formula, symmetry, system, functional, remark, result
HfMgSc2, "R-3m, rhombohedral", -, HSE06 hybrid DFT, -, DOS within ~0.2 eV of EF 0.910 states/eV per atom; mean magnitude of the group velocity on the Fermi surface 2.484 10⁵ m/s
Ca2Nb2O7(110) surface, "C2/m, monoclinic", 10.9 Å thick film, vdW-DF3-opt1, doubtful: it includes the strain energy of another functional's geometry, surface formation energy 0.9 J m⁻²
MoS4Zr, "P-3m1, trigonal", -, GFN1-xTB (tight binding), doubtful: it relaxed to a cell whose proportions differ from the given one's by over 8%, DOS within ~0.4 eV of EF 0.248 states/eV per atom
CdMgSTe, "I2_12_12_1, orthorhombic", "chlorine substitutional on sulfur, sublattice concentration 1/8", PBEsol+D3(BJ), doubtful: it includes the strain energy of another functional's geometry, substitution energy 0.9 eV
Au8CuGe2, C2/m, -, DFT-LDA, -, DOS within ~0.4 eV of EF 0.289 states/eV per atom
CaPt2B2C, I4/mmm, "neutral C-on-B antisite, 30-atom cell", DFT (PBEsol), -, DOS within ~0.4 eV of EF 0.193 states/eV per atom
Ga6NbTi, "P4/mmm, tetragonal", "lead substitutional on gallium (next to 8 Ga and 4 Nb), sublattice concentration 1/24", r2SCAN+SOC, -, DOS within ~0.4 eV of EF 0.248 states/eV per atom
Al3Fe4Ta(110) surface, "P4/mmm, tetragonal", 10.3 Å thick film, PET-OMat-S (machine-learned potential), -, surface formation energy 2.0 J m⁻²